crystal  space group  theory  G [GPa]  modulus of elasticity in tension [GPa]
ordered Hf1.5Zr1.5Mo2N3S4Br2F  R3  r²SCAN  19  48